Computed values

compound; space group; system; functional; computed bandgap energy [eV]
ScRhNiCd; F-43m; -; HSEsol; 0.00
BaSr2Bi2; P-3m1; on the lattice of BaSr2Sb2; revPBE0; 2.11
GeClI; Pnma; -; SCAN0; 4.08
ZnSiN2; R3m; at 2.5 GPa; DSH; 2.36
Be2Zn2TeSe3; Pm; -; M06; 3.12
PbCO2Cl; C2/m; +2% biaxial strain in the (010) plane; SOGGA; 2.85
Al5Ga; C2; -; HSE; 0.00
Ca3Mg3La4; P2/m; -; HSE; 0.00
BaCdBiF; P4/nmm; on the lattice of BaMgBiF; HSE; 0.83
KAg2SbSe4; I-42m; -1% biaxial strain in the (100) plane; HISS; 1.50
Cu2ZnSnS4; P-42m; -3.6% biaxial strain in the (001) plane; v2-sregTM; 0.17
Ta2HfVN4; P4mm; on the lattice of Ta2NbVN4; vdW-DF3-opt2; 0.00